First-principles data

B-precovered Mo(321) (23.4 B per nm²) with adsorbed BCl2, cell cross-section 1.11 nm^2 / rev-vdW-DF2 (remark: the layer has a lower arrangement that the search missed) / Bader net charge Q_ads: -0.23 e / adsorbate-induced work function change: 0.24 eV / highest harmonic vibrational frequency of the adsorbate: 861 cm^-1
tBuOH adsorbed on bare Ru(0001), not dissociated, surface concentration 0.99E14 cm-2 / r2SCAN+rVV10 / sum of the net atomic Bader charges over the adsorbate: 0.02 e / work function shift upon adsorption: -1.26 eV